[PBEsol+U] Ag2MnSeO6 [R3, no. 146], UUD spin structure: largest local magnetic moment (spin contribution) = 2.605 μ_B, energy relative to the solution from a ferromagnetic initial guess = 1.274 meV per Mn atom
[r2SCAN] LuVNO [P4/mmm, no. 123]: largest local magnetic moment (spin contribution) = 2.411 μ_B
[PBEsol+SOC] SbNi2GaO6 [R3, no. 146]: largest local magnetic moment (spin contribution) = 1.434 μ_B, highest atom-resolved orbital moment m_L in absolute value = 0.132 μ_B
[mBEEF] Rb2CuCrCl6 (rubidium copper chromium chloride) [P-3m1, no. 164], UUD spin structure (remark: doubtful: the run may have ended in a false, metastable or unconverged electronic or spin state): largest local magnetic moment (spin contribution) = 2.980 μ_B, total energy with respect to the solution started from parallel spins = 0.523 meV per Cr atom
[LDA (VWN)] MnSe [P-3m1]: largest local magnetic moment (spin contribution) = 3.890 μ_B
[r²SCAN-L] BaMnOsO6 (barium manganese osmium oxide) [P312, no. 149], -3% equibiaxial strain in (0001): largest local magnetic moment (spin contribution) = 2.681 μ_B
[mBJ] CuMoO4 (copper molybdenum oxide) [Cmcm, no. 63], under uniaxial strain of +2.4% in the [100] direction: largest local magnetic moment (spin contribution) = 0.823 μ_B
[HSE06] Sr3V2Se7 (strontium vanadium selenide) [I4/mmm, no. 139]: largest local magnetic moment (spin contribution) = 1.717 μ_B
[LDA+U] ZnCrSi4O10 [P4/ncc, no. 130]: largest local magnetic moment (spin contribution) = 3.680 μ_B
[PBEsol] U3Sb4 [I-43d], +2.4% biaxial strain in the (111) plane, other dimensions held: largest local magnetic moment (spin contribution) = 1.905 μ_B, strain-induced change in total energy = 17.55 meV atom⁻¹, average in-plane stress (tensile positive) = 4.327 GPa; vs observed: unstrained U3Sb4 (Th3P4 type, I-43d): ordered moment = 2.36 μB (for U, U5-6 sites, net moment along [001])
[LDA] CdMnSe2 (cadmium manganese selenide) [Cm, no. 8]: largest local magnetic moment (spin contribution) = 4.103 μ_B
[HSE06] MnC18N5H16O4 [P-1, no. 2], under uniaxial strain of +3% in the [001] direction: largest local magnetic moment (spin contribution) = 3.438 μ_B